BaZrO$_{2}$ [R3m, #160], -2% uniaxial strain parallel to [0001] | DFT-PBE (remark: doubtful) | density of states within about 0.2 eV of the Fermi level: 0.290 states/eV per atom
HfTaPd$_{2}$Si$_{4}$ [Pm, #6], biaxial ε$_{∥}$ = +1%, (100) plane | DFT-r2SCAN | density of states within about 0.2 eV of the Fermi level: 0.279 states/eV per atom | energy relative to the unstrained cell: 2.153 meV/atom | mean in-plane stress, positive in tension: 2.203 GPa